DFT results

| Compound | Symmetry | Method | Remark | Result |
|---|---|---|---|---|
| CaAu₄Cd₂ | I4/mmm, tetragonal | r2SCAN meta-GGA | - | average interband ε₂ between 800 and 2500 nm 32 |
| Ni6ZnAl5 | Cmmm | r2SCAN meta-GGA | - | maximum ρλ over the transport axes 8.31 ×10⁻¹⁶ Ω m² |
| PtIn₂I₈ | C2/m, monoclinic | r2SCAN+rVV10 | - | Pt 5d orbital occupancy per atom 8.9; VBM-referenced center of mass of the occupied Pt 5d partial DOS -1.90 eV; In 5s orbital occupancy per atom 1.1; VBM-referenced center of mass of the occupied In 5s partial DOS -5.87 eV; In 5p orbital occupancy per atom 1.6; I 5p orbital occupancy per atom 5.2 |
| NiSb2Se4 | C2/m | r2SCAN+rVV10 | - | Ni-site μ_spin magnitude (incl. SOC) 1.30 μB |
| Sr6PdSb2 | P-62m | r2SCAN+rVV10 | - | net spin moment 0.1 μB per atom |
| Mg₃Cu₂Al₇ | R-3m, rhombohedral | r2SCAN meta-GGA | - | CIELAB lightness 92; colour parameter a* -1; CIELAB b* (+ yellow, − blue) -1; chroma C* 1 |
| KBiBeF6 | P21/m | r2SCAN meta-GGA | - | electric field gradient V_zz at K 0.68 ×10²¹ V/m²; (V_xx − V_yy)/V_zz at the K site 0.89; abs(C_Q) for K 0.992 MHz; highest NQR transition frequency for K 0.558 MHz; electric field gradient V_zz at Bi 7.13 ×10²¹ V/m²; (V_xx − V_yy)/V_zz at the Bi site 0.95 |
| In2PuCl6 | P21/c | r2SCAN+U | - | mean Bader effective charge Q_B of In 0.84 e; mean Bader effective charge Q_B of Pu 2.27 e; mean Bader effective charge Q_B of Cl -0.66 e |
| CuZnGa₆ | C2/m, monoclinic | r2SCAN meta-GGA | - | ρ 6.73 g/cm³ |
| LiMg₂ScS₄ | P2/m, monoclinic | r2SCAN meta-GGA | - | energy spacing of the two uppermost valence bands 0.00 eV |
| CdSb₂F₈ | C2/m, monoclinic | HSE06 hybrid DFT | - | calculated band gap 5.4 eV |
| Sc₂Co₃Si₄ | Cmce, orthorhombic | r2SCAN meta-GGA | - | density of states at the Fermi energy 0.47 per eV per atom |
| LaTa₄N₆ | Cmcm, orthorhombic | HSE06 hybrid DFT | - | calculated band gap 0.0 eV |
| Y₂PtAl₆ | P-3m1, trigonal | r2SCAN meta-GGA | - | interband ε_2 at 0.5 eV 70; interband ε_2 at 0.75 eV 44; interband ε_2 at 1 eV 43; interband ε_2 at 1.25 eV 32; interband ε_2 at 1.5 eV 28; interband ε_2 at 2 eV 24 |
| LaMgRh₂Ga₂ | P-3m1, trigonal | r2SCAN meta-GGA | - | shear elastic modulus 44.8 GPa; Young modulus 117 GPa; Poisson's ratio σ 0.31; ρ 7.39 g/cm³; modulus of hydrostatic compression 99.4 GPa; universal elastic anisotropy (A_U) 1.1 |
| Fe₁₄ZnAl | P4/mmm, tetragonal | r2SCAN meta-GGA | metallic, and in good metals electrons carry most of the heat | K/G 2.96; v_l 5.57 km/s; v_t 2.69 km/s; average acoustic velocity 3.02 km/s; Θ_D 394 K; κ_min 1.2 W m⁻¹ K⁻¹ |